{"compound": "LaCuGa2Al", "space_group": "I-4m2", "system": "on the lattice of LaAgGa2Al", "method": "DFT-PBEsol", "phonon-limited basal-plane resistivity at 300 K [uOhm cm]": 20.68, "ρc (phonon-limited, 300 K) [uOhm cm]": 38.90, "electron-phonon interaction constant lambda": 0.327, "electron mean free path at 300 K [nm]": 9.671}
{"compound": "T′-La2CuO4", "space_group": "I4/mmm", "system": "+1% biaxial strain in the (001) plane", "method": "DFT-PBEsol", "phonon-limited basal-plane resistivity at 300 K [uOhm cm]": 23.34, "electron-phonon interaction constant lambda": 0.201, "electron mean free path at 300 K [nm]": 11.15}
{"compound": "tetragonal GaZnY2", "space_group": "P4/mmm, no. 123", "method": "DFT (r2SCAN)", "phonon-limited basal-plane resistivity at 300 K [uOhm cm]": 29.62, "ρc (phonon-limited, 300 K) [uOhm cm]": 35.47, "electron-phonon interaction constant lambda": 0.309, "electron mean free path at 300 K [nm]": 6.885}
{"compound": "hexagonal Ti6GeSi2", "space_group": "P-62m, no. 189", "method": "DFT-PBEsol", "phonon-limited basal-plane resistivity at 300 K [uOhm cm]": 92.74, "ρc (phonon-limited, 300 K) [uOhm cm]": 17.90, "electron-phonon interaction constant lambda": 0.282, "electron mean free path at 300 K [nm]": 5.963}
{"compound": "tetragonal AlScGe", "space_group": "I4/mmm, no. 139", "method": "DFT (r2SCAN)", "phonon-limited basal-plane resistivity at 300 K [uOhm cm]": 25.06, "ρc (phonon-limited, 300 K) [uOhm cm]": 23.05, "electron-phonon interaction constant lambda": 0.403, "electron mean free path at 300 K [nm]": 7.691}
{"compound": "SrNi2Zn3", "space_group": "P6/mmm", "method": "DFT (r2SCAN)", "phonon-limited basal-plane resistivity at 300 K [uOhm cm]": 22.96, "ρc (phonon-limited, 300 K) [uOhm cm]": 9.516, "electron-phonon interaction constant lambda": 0.402, "electron mean free path at 300 K [nm]": 7.247}
{"compound": "RhAu2Zn4", "space_group": "I4/mmm", "method": "DFT (r2SCAN)", "phonon-limited basal-plane resistivity at 300 K [uOhm cm]": 32.99, "ρc (phonon-limited, 300 K) [uOhm cm]": 10.37, "electron-phonon interaction constant lambda": 0.466, "electron mean free path at 300 K [nm]": 10.49}
{"compound": "hexagonal Al5Ba", "space_group": "P6/mmm, no. 191", "system": "in the unit cell of BaGa5", "method": "DFT-PBEsol", "phonon-limited basal-plane resistivity at 300 K [uOhm cm]": 15.85, "ρc (phonon-limited, 300 K) [uOhm cm]": 66.06, "electron-phonon interaction constant lambda": 0.737, "electron mean free path at 300 K [nm]": 6.454}
{"compound": "tetragonal Ni4W", "space_group": "I4/m, no. 87", "method": "DFT-PBEsol", "phonon-limited basal-plane resistivity at 300 K [uOhm cm]": 32.35, "ρc (phonon-limited, 300 K) [uOhm cm]": 19.54, "electron-phonon interaction constant lambda": 0.215, "electron mean free path at 300 K [nm]": 5.025}
{"compound": "tetragonal Ni2ZrSi2", "space_group": "I4/mmm, no. 139", "system": "under uniaxial strain of +1.5% in the [001] direction", "method": "DFT-PBEsol", "phonon-limited basal-plane resistivity at 300 K [uOhm cm]": 15.63, "ρc (phonon-limited, 300 K) [uOhm cm]": 8.664, "electron-phonon interaction constant lambda": 0.270, "electron mean free path at 300 K [nm]": 8.679}
{"compound": "Zr2PdN", "space_group": "R-3m", "system": "on the lattice of Ti2PdN", "method": "DFT-PBEsol", "phonon-limited basal-plane resistivity at 300 K [uOhm cm]": 17.01, "ρc (phonon-limited, 300 K) [uOhm cm]": 49.46, "electron-phonon interaction constant lambda": 0.525, "electron mean free path at 300 K [nm]": 5.060}
{"compound": "trigonal ordered Ta1.5Nb0.5N", "space_group": "P3m1, no. 156", "method": "DFT (r2SCAN)", "phonon-limited basal-plane resistivity at 300 K [uOhm cm]": 22.92, "ρc (phonon-limited, 300 K) [uOhm cm]": 13.79, "electron-phonon interaction constant lambda": 0.607, "electron mean free path at 300 K [nm]": 5.549}
{"compound": "rhombohedral PtW4", "space_group": "R-3m, no. 166", "system": "in the unit cell of V4Pt", "method": "DFT-PBEsol", "phonon-limited basal-plane resistivity at 300 K [uOhm cm]": 25.41, "ρc (phonon-limited, 300 K) [uOhm cm]": 15.58, "electron-phonon interaction constant lambda": 0.704, "electron mean free path at 300 K [nm]": 4.260}
{"compound": "tetragonal AgPdZr", "space_group": "P4/nmm, no. 129", "method": "DFT (r2SCAN)", "phonon-limited basal-plane resistivity at 300 K [uOhm cm]": 20.42, "ρc (phonon-limited, 300 K) [uOhm cm]": 28.89, "electron-phonon interaction constant lambda": 0.350, "electron mean free path at 300 K [nm]": 10.72}
{"compound": "tetragonal PtLa2", "space_group": "I4/mcm, no. 140", "system": "in the unit cell of La2Ni", "method": "DFT (r2SCAN)", "phonon-limited basal-plane resistivity at 300 K [uOhm cm]": 128.8, "ρc (phonon-limited, 300 K) [uOhm cm]": 61.63, "electron-phonon interaction constant lambda": 1.120, "electron mean free path at 300 K [nm]": 1.956}
{"compound": "trigonal dihafnium sulfide", "space_group": "P-3m1, no. 164", "method": "DFT-PBEsol", "phonon-limited basal-plane resistivity at 300 K [uOhm cm]": 31.32, "ρc (phonon-limited, 300 K) [uOhm cm]": 14.29, "electron-phonon interaction constant lambda": 0.210, "electron mean free path at 300 K [nm]": 11.63}